Simulation summary

| Formula | Symmetry | Functional | Energy of formation [eV per atom] |
|---|---|---|---|
| CrB3 | R-3m, No. 166 | RPA@r2SCAN | -0.25 |